Within r²SCAN and PBEsol+U, filled skutterudite UFe4P12 is found to have a highest polar LO phonon frequency of 454 cm-1.

rhombohedral ZnTe6O13 (space group R-3) was studied in r²SCAN, where its highest polar LO phonon frequency equals 789 cm-1.